Simulation summary

According to RPBE, BeHgCdTe3 [P3m1, no. 156] has an electron effective mass of 0.07 m₀.
According to GFN1-xTB (tight binding), a sheet of ZrPtS2Se2 (+0.75% biaxial strain in its plane) (remark: doubtful: this method may have relaxed the cell to another structure than the given one) has an electron effective mass of 0.69 m₀.
At the LAK level, KYTi2O6 [Amm2] shows an electron effective mass of 1.06 m₀.
According to GGA-PBEsol, RbCsGe2Cl6 [Pm, no. 6] (-0.8% uniaxial strain along [100]) has an electron effective mass of 1.11 m₀.
At the AM05 level, Al5InAs6 [P3m1, no. 156] (+3.6% shear strain between [1-100] and [11-20]) shows an electron effective mass of 0.34 m₀.
At the SCAN level, ScLaF6 [P2/m, no. 10] (remark: doubtful) shows an electron effective mass of 4.03 m₀.
According to DFT-LDA, Zn4CdMgS6 [R3m, no. 160] (+1% biaxial strain in the (11-20) plane, other dimensions held) has an electron effective mass of 0.17 m₀.
According to GGA-PBEsol, HgMg5STe5 [Cm, no. 8] has an electron effective mass of 0.15 m₀.
At the GGA-PBE level, tetragonal HfSrO3 (-1.6% biaxial strain in the (001) plane) shows an electron effective mass of 0.65 m₀.
At the DFT-LDA level, Al3Ga3In2N8 [Pm, no. 6] (+1% biaxial strain in the (100) plane) shows an electron effective mass of 0.19 m₀.
According to r2SCAN meta-GGA, NbTaLi2O6 [R-3, no. 148] has an electron effective mass of 0.65 m₀.
At the GGA-PBE level, InSc5N6 [P2/m, no. 10] (+2.4% biaxial strain in the (001) plane) shows an electron effective mass of 0.30 m₀.
According to GLLB-SC, Ga3PAs2 [Cc, no. 9] (+2.25% biaxial strain in the (010) plane, other dimensions held) has an electron effective mass of 0.05 m₀.
According to r2SCAN+D4, Li6O2ClBr [P4/mmm] (remark: doubtful) has an electron effective mass of 0.43 m₀.
At the GFN1-xTB (tight binding) level, Mo3WS8 [P-6m2, no. 187] (remark: doubtful: it relaxed to a cell whose proportions differ from the given one's by over 8%) shows an electron effective mass of 0.90 m₀.
According to GGA-PBE, Zn2Mg3O5 [R-3m, no. 166] (-1.5% biaxial strain in the (0001) plane) has an electron effective mass of 0.32 m₀.